Calculated properties

Compound & System & Functional & Remark & C 1s binding energy (referenced to the vacuum level of the adsorbate-free surface, calibrated to one measured line) [eV] \\
\hline
alpha-quartz SiO$_{2}$(0001) bearing 9.7 geminal silanol groups per square nanometer & C atom (bonded to 3 H and In; one of 3 alike) of intact adsorbed InMe3, θ = 0.70 nm⁻² & HSE06 ΔSCF on r2SCAN+rVV10 geometries & its lab check passed, but had no case like this & 288.65 \\